| Crystal | Case | Method | Remark | E$_{t}$ − E$_{v}$ (0/-1), 4H-SiC [eV] |
|---|---|---|---|---|
| a C vacancy near the interface of SiO2 on 4H-SiC(11-20) | 0.8 Å into the 4H-SiC from interface 2, at a site bonded to 1 O + 3 Si | r²SCAN | one site in one model; one charge is only metastable; the defect moves or rebonds away from this site; includes a wider rearrangement of the stack; the same calculation in HSE06 missed its lab check | 3.31 |